Computed values

crystal	space group	functional	shear modulus (Hill average) [GPa]	Young's modulus (Hill average) [GPa]	highest zone-centre vibration of the computed cell [cm⁻¹]	energy of mixing from As2Te3 and P2Te3 in the C2/m structure [meV/atom]	Poisson's ratio (Hill average)
AsPTe₃	Cm	rVV10	17.66	43.95	257.5	5.305	0.244